1. TiRhCu [I4mm], neutral Cu-on-Ti antisite, 27-atom cell, from the pure elements: MACE-MPA-0 (machine-learned potential) E_form 1.56 eV
2. ZnIn2S4 [P63mc], neutral In vacancy (4-fold site), 42-atom cell, from the pure elements: rev-vdW-DF2 E_form 3.81 eV
3. C3MoSiTi [P3m1], neutral Mo-on-Ti antisite (site 1 of 2), 48-atom cell, from the pure elements: r²SCAN+SOC (remark: doubtful: it includes the strain energy of another functional's geometry) E_form 2.29 eV
4. La2Pd2Cu [Immm], neutral Cu vacancy, 40-atom cell, from the pure elements: hybrid DFT (HSE06) (remark: doubtful: it includes the strain energy of another functional's geometry) E_form 1.04 eV
5. cobalt(II) selenide [P-3m1], neutral missing Se atom, 36-atom cell, Co-rich: DFT (r2SCAN) (remark: doubtful: it includes the strain energy of another functional's geometry) E_form 1.34 eV
6. NaPZn [P6_3/mmc], neutral Kr interstitial, 24-atom cell, from the pure elements: rev-vdW-DF2 (remark: doubtful: it includes the strain energy of another functional's geometry) E_form 2.66 eV
7. InMgPdTi [P4mm], neutral Ti-on-In antisite, 32-atom cell, from the pure elements: MACE-MPA-0 (machine-learned potential) E_form 0.10 eV
8. CrRh2Se4 [P-1], neutral Rh vacancy, 28-atom cell, from the pure elements: DFT (r2SCAN) E_form 0.57 eV
9. AsCu3Pd4 [I4/mmm], neutral missing Cu atom (next to 4 As, 2 Cu and 8 Pd), 32-atom cell, from the pure elements: DFT (PBEsol) E_form 0.33 eV
10. RuSb2Y6 [P-62m], neutral native Ru interstitial, 27-atom cell, from the pure elements: MS1 (remark: doubtful: it includes the strain energy of another functional's geometry) E_form 0.53 eV
11. Mo2S7TeTi2 [P3m1], neutral Mo-on-Ti antisite (6-fold site), 36-atom cell, from the pure elements: HSE06+D3(BJ) (remark: doubtful: it includes the strain energy of another functional's geometry) E_form 2.00 eV
12. S7SeSnW3 [P3m1], neutral F interstitial, 36-atom cell, from the pure elements: rev-vdW-DF2 (remark: doubtful: it includes the strain energy of another functional's geometry) E_form 1.03 eV
13. CGeSi3 [Cm], neutral missing Ge atom (next to 3 C and 1 Si), 40-atom cell, from the pure elements: DFT (r2SCAN) E_form 3.37 eV
14. Al3Ca2Pt [R-3m], neutral C interstitial, 24-atom cell, from the pure elements: hybrid DFT (HSE06) (remark: doubtful: it includes the strain energy of another functional's geometry) E_form 2.47 eV
15. As4CdSn2Zn [I-4], neutral missing Zn atom, 40-atom cell, from the pure elements: vdW-DF3-opt1 (remark: doubtful) E_form 1.90 eV
16. Ba2H3I [P-3m1], neutral missing I atom, 24-atom cell, from the pure elements: optB88-vdW (remark: doubtful) E_form 5.41 eV
17. Ba2CuF2O2 [I4/mmm], neutral missing Cu atom, 35-atom cell, from the pure elements: DFT (r2SCAN) E_form 1.24 eV
18. HfSnPtSe6, neutral Hf-on-Sn antisite in a sheet, 36-atom cell, from the pure elements: hybrid DFT (HSE06) E_form -3.41 eV
19. HfTi2Zn3 [P4/mmm], neutral missing Zn atom (next to 8 Ti and 6 Zn), 24-atom cell, from the pure elements: optB88-vdW (remark: doubtful: it includes the strain energy of another functional's geometry) E_form 1.74 eV
20. Ni7Si [Fm-3m], neutral Si vacancy, 32-atom cell, Ni-rich: DFT (PBEsol) E_form 1.71 eV
21. CInZr2 [R-3m], neutral Zr-on-In antisite, 52-atom cell, from the pure elements: DFT (r2SCAN) E_form 1.61 eV
22. Cd2MgS3 [Cm], neutral missing S atom (site 2 of 6), 36-atom cell, from the pure elements: DFT (PBEsol) E_form 2.75 eV
23. V4Mo5 [C2/m], neutral Mo vacancy (site 2 of 3), 36-atom cell, V-rich: MACE-MPA-0 (machine-learned potential) E_form 3.42 eV
24. Hf3Ru2Ta [P4/mmm], neutral Ru-on-Ta antisite, 24-atom cell, from the pure elements: DFT (r2SCAN) (remark: doubtful: it includes the strain energy of another functional's geometry) E_form -0.97 eV